{"compound": "Hf₅Ge₂Si₃O₂₀", "space_group": "No. 82", "method": "r2SCAN", "formation energy [eV per atom]": -3.15}
{"compound": "FeAsO₃", "space_group": "No. 62", "method": "r2SCAN+U", "calculated band gap [eV]": 1.13}
{"compound": "RaHfN2", "space_group": "Cmce", "method": "r2SCAN+rVV10", "formation energy [eV per atom]": -1.40}
{"compound": "Ba₄Sc₂Hf₂O₁₁", "space_group": "No. 46", "method": "r2SCAN", "shear modulus [GPa]": 69, "Young's modulus [GPa]": 175}
{"compound": "Mg2Fe3Ni9P7", "space_group": "P-6", "method": "r2SCAN", "shear modulus [GPa]": 66, "Young's modulus [GPa]": 172}
{"compound": "Mg₈Hg₄Ti₈O₁₁", "space_group": "No. 164", "method": "r2SCAN", "density [g/cm³]": 6.70, "energy above competing phases [meV/atom]": 48, "cohesive energy [eV/atom]": 4.80, "states at Fermi level [per eV per atom]": 0.23}
{"compound": "La3GaOS5", "space_group": "Pnma", "method": "DD-r2SCANH with spin-orbit coupling", "excess of the least direct gap over the band gap by DD-r2SCANH [eV]": 0.00}
{"compound": "HfW₂Mo₉N₆", "space_group": "No. 44", "method": "r2SCAN", "density [g/cm³]": 11.30, "energy above competing phases [meV/atom]": 151, "cohesive energy [eV/atom]": 6.05, "states at Fermi level [per eV per atom]": 0.46}
{"compound": "Ag₂MgGeSe₄", "space_group": "No. 82", "method": "r2SCAN+rVV10", "magnetic moment [μB per atom]": 0.00}
{"compound": "aluminium orthovanadate", "space_group": "No. 63", "method": "HSE06", "volume [Å³ per atom]": 10.8}
{"compound": "Cd₂SF₂", "space_group": "No. 137", "method": "r2SCAN+rVV10", "magnetic moment [μB per atom]": 0.00}
{"compound": "Mo₄PdHg", "space_group": "No. 51", "method": "r2SCAN", "magnetic moment [μB per atom]": 0.00}
{"compound": "In₈Ga₃N₁₁", "space_group": "No. 36", "method": "r2SCAN", "shear modulus [GPa]": 69, "Young's modulus [GPa]": 179}
{"compound": "Y3PdAg", "space_group": "R3", "method": "r2SCAN", "largest atomic moment [μB]": 0.06, "magnetisation [T]": 0.02, "size of the spin polarisation at Fermi level [%]": 1}
{"compound": "Hf₂NbSb₂", "space_group": "No. 139", "method": "r2SCAN", "density [g/cm³]": 10.52, "cohesive energy [eV/atom]": 5.34, "states at Fermi level [per eV per atom]": 0.422}
{"compound": "WMo₂Ni₃Pd₃ (011) surface", "space_group": "No. 40", "system": "NM calculation", "method": "r2SCAN", "surface energy [J/m²]": 2.62}